Simulation summary

CrOCl [P2/c] was studied in rev-vdW-DF2, where its mean distance from the Cr site to its 2 nearest neighbours equals 1.969 Å.